{"compound": "Y3Cu2", "space_group": "Cmmm, no. 65", "method": "MACE-MPA-0 (machine-learned potential)", "lowest optical phonon frequency at Γ (imaginary shown as negative) [cm⁻¹]": 73.92}
{"compound": "Mg2Cd3Te5", "space_group": "Imm2", "system": "(100) surface, 9.2 Å film", "method": "WC", "valence band maximum below the vacuum level [eV]": 5.45}
{"compound": "InGaSTe", "space_group": "R3m, no. 160", "system": "two-dimensional (2D) nanosheet, 1 layer", "method": "r2SCAN+D3(BJ)", "energy of cleavage [J/m2]": 0.28}
{"compound": "Ta2VFe", "space_group": "Fm-3m", "system": "(110) surface, 4.3 Å film", "method": "r2SCAN", "work function Φ [eV]": 4.53}